harmonic transition-state theory on optB88-vdW//rev-vdW-DF2 run on the reaction CH3OH* → CH3* + OH* on Mo(321) precovered with 7.2 Cl per nm², 1.11 nm² cell (remark: the same calculation in rev-vdW-DF2 missed its lab check on clean surfaces' barriers) finished: log10 of the forward rate coefficient in s⁻¹ at 200 °C = 5.0, log10 of the forward rate coefficient in s⁻¹ at 300 °C = 6.6, log10 of the forward rate coefficient in s⁻¹ at 400 °C = 7.7, log10(k_rev/s⁻¹) at 300 °C, per site at unit coverages = -6.6
r2SCAN on r2SCAN+rVV10 geometries run on hydroxylated α-Al2O3(0001), with 15.3 bridging OH per nm², surface O atom (bonded to 2 Al, and to Al of the adsorbate; level with the adsorbate-free surface's top heavy atom) beside the adsorbed product of the step O-H* + AlBr3 → O-AlBr2* + HBr, coverage 0.73 per nm² (remark: the product may have lower forms) finished: ground-state Bader charge of O = -1.65 e, final-state Bader charge of O, including the core-hole charge = -0.93 e
r2SCAN ΔSCF on r2SCAN+rVV10 geometries run on bare wurtzite ZnO(10-10), surface Zn atom (bonded to 3 O, and to Cl of the adsorbate; 0.1 Å below the adsorbate-free surface's top heavy atom) beside the adsorbed product of the step Si2Cl6 → SiCl3* + SiCl3* (SiCl3 = trichlorosilyl), coverage 0.75 per nm² (remark: its lab check passed, but had no case like this; its calibration, in a metal, may not carry over; the product may have lower forms) finished: EB(Zn 2p3/2) (adsorbate-free surface E_vac = 0, calibrated to one experimental line) = 1026.38 eV
r2SCAN+rVV10 run on otherwise clean silicon (001)-(2×1) surface, reaction I* + H* → HI(g) (recombinative desorption) at facing atoms of two dimer rows (Ge-I and Ge-H), 2.36 nm² slab cell (remark: not checked against measurements; a state with two lone dangling bonds may have a lower, spin-polarized form) finished: reaction energy ΔEr to the isolated products = 2.14 eV